DFT results

DFT-PBEsol predicts that AlBa3NbO7 (space group I4mm, no. 107) (remark: doubtful: the gap is so narrow that the bands may be inverted) has a hole mass (harmonic mean over directions) of 1.443 m_e.
DFT (LDA) predicts that HfO8TiZr2 (space group C222, no. 21) (-1% isotropic strain within the (001) plane) (remark: doubtful) has a hole mass (harmonic mean over directions) of 2.514 m_e.
DFT-r2SCAN gives ScGaO3 (space group C2/m) a hole mass (harmonic mean over directions) of 2.075 m_e.
DFT-PBEsol gives AlGaS3 (space group R32, no. 155) a hole mass (harmonic mean over directions) of 0.592 m_e, a shear modulus (Hill average) of 43.98 GPa, a Young's modulus (Hill average) of 114.9 GPa, an elastic constant C11 of 169.4 GPa and an elastic constant C12 of 77.09 GPa.